At the LDA level, monoclinic HfO2, space group P21/c, with Ti substituted on 6.25% of the cation sublattice (coherent with the (111) plane of the polar phase at -1% biaxial strain, in its own most stable orientation, one SQS supercell (Hf30Ti2O64)) (remark: not checked against measurements; the monoclinic phase is strongly distorted) shows an energy relative to the polar Pca21 film of 28.8 meV per formula unit. According to LDA, the monoclinic polymorph of Hf0.5Zr0.5O2 (space group P21/c) (coherent with the (001) plane of the polar phase at 0% biaxial strain, in its own most stable orientation, one SQS supercell (Hf16Zr16O64)) (remark: not checked against measurements) has an energy relative to the polar Pca21 film of -39.8 meV per formula unit. According to r2SCAN+rVV10, Mg-doped tetragonal (P42/nmc) ZrO2 with Mg on 3.12% of cation sites and compensating vacancies on 1.56% of O sites (coherent with the (111) plane of the polar phase at +3% biaxial strain, in its own most stable orientation, one SQS supercell (Zr31MgO63)) (remark: this method missed its lab check; the polar phase is strongly distorted; the tetragonal cell is distorted, and is tetragonal only on average) has an energy relative to the polar Pca21 film of -11.0 meV per formula unit. At the GGA-PBEsol level, polar orthorhombic (Pca21) ZrO2 with Ti on 6.25% of the cation sites (coherent with the (001) plane of the polar phase at -2% biaxial strain, in its own most stable orientation, one SQS supercell (Zr30Ti2O64)) (remark: not checked against measurements) shows an energy relative to the polar Pca21 film of -18.9 meV per formula unit.